DFT results

According to r2SCAN, a random solid solution of MoIr<sub>0.733</sub>Rh<sub>0.267</sub> (space group Pmma, no. 51) has a mean atomic volume of 15 A^3/atom.